Calculated properties

Crystal	Symmetry	Case	Functional	Calculated band gap [eV]
Ag1 Ga1 Te3 Zn1	Cm, No. 8	(0 1 0) facet, 8.7 Å thick	HSE	2.19
ordered Ti4Al0.5Ga2.5	C2/m, No. 12	-	HSE	0.00